Calculated properties

Formula  Symmetry  Functional  Remark  ΔHf [eV atom⁻¹]
Ta4ZnGeC2  #187  DFT (PBEsol)  -  -0.49
AgRhS2  P-3m1  r2SCAN+D3(BJ)-ATM  -  -0.46
Ag4Pd4Ge  #139  PET-OMat-S (machine-learned potential)  -  -0.11
MoFe2AlN  P4/mmm  DFT (PBEsol)  -  -0.35
TiNb2Fe2Pd  I4mm  GAM  -  0.05
PdIrGeSi  #99  PET-OMat-S (machine-learned potential)  -  -0.28
SrMgCu2Ga2  P-3m1  PET-OMAD-S (machine-learned potential)  -  -0.30
Ti6InBi  #187  PET-MAD-S 1.6 (machine-learned potential)  -  -0.19
Ti2VB2  #127  PET-MAD-S 1.6 (machine-learned potential)  -  -0.72
KScSSe  #156  WC  -  -1.72
MgSc2GeN4  #121  PET-OMat-S+D3(BJ) (machine-learned potential)  -  -1.19
SrCaHf2O6  #44  hybrid DFT (HSE06)  doubtful: two programs disagree under PBEsol  -3.44
CaLuZn  #107  DFT (r2SCAN)  -  -0.16
CuAgHgGeS3Te  P1  PET-OMat-S (machine-learned potential)  -  -0.21
HfRu2In  #225  TM  -  -0.47
MgZr2Cu  #99  PET-MAD-S 1.6 (machine-learned potential)  -  -0.05